First-principles data

compound & space group & case & method & calculated smallest direct gap [eV] \\
\hline
rhombohedral ordered Ga0.2Al0.8P0.2Sb0.8 & R3m & - & HSE & 0.781 \\
hexagonal Te2Se & P63mc & - & evGW0@PBEsol & 0.770 \\
monoclinic AlB2N3 & Cm & uniaxially strained by -3% along [100] & HSE & 4.720 \\
trigonal YGaN2 & P3m1 & - & PBE0 & 2.962 \\
trigonal SrAg2Se2 & P-3m1 & lattice fixed to that of SrAg2S2 & GGA-PBEsol & 0.581 \\
Cd2Hg3S3Se2 & Imm2 & -2.4% biaxial strain in the (001) plane & r²SCAN & 0.157 \\
rhombohedral ordered Sc0.4In0.2Al0.4N & R-3m & - & mBJ & 2.521 \\
monoclinic HgBeS2 & Cm & - & r²SCAN & 1.485 \\
monoclinic ordered Ga0.4Sc0.6N & C2/m & - & LC-ωPBE & 7.357 \\
rhombohedral B2Ga2Al3P7 & R3m & lattice fixed to that of B2Ga2Al3As7 & MN15-L & 1.443 \\
KNa2LaI6 & R3 & +0.5% biaxial strain in the (0001) plane & PBE0 & 5.346 \\
orthorhombic SrO2 & Cmcm & - & evGW@r²SCAN & 6.812 \\